Calculated properties

- tin monosulfide/cadmium iodide bilayer: r2SCAN+rVV10 E$_{bind}$ 12.83 meV Å⁻², separation between the two sheets 3.618 Å, interface dipole (ID) 0.096 eV
- cubic boron nitride (110) on monoclinic gallium(III) selenide (010): r2SCAN+rVV10 with HSE06 band edges VBO (BN relative to Ga$_{2}$Se$_{3}$) -2.25 eV, CBO (BN relative to Ga$_{2}$Se$_{3}$) 1.48 eV
- rhodium(111) bonded to lithium niobate (11$\bar{2}$0): r2SCAN+rVV10 with HSE06 band edges electron injection barrier 1.40 eV
- Bi in place of Ge or Si at the interface of PtSi(110) on Si0.5Ge0.5(111), 1.25×10¹⁴ per cm²: r2SCAN meta-GGA (remark: the Fermi level reaches a band edge; a lone dopant may differ; an idealized interface; this method failed its lab check) barrier height for electrons (Φ$_{B}$,n) 0.61 eV, Φ$_{Bp}$ -0.02 eV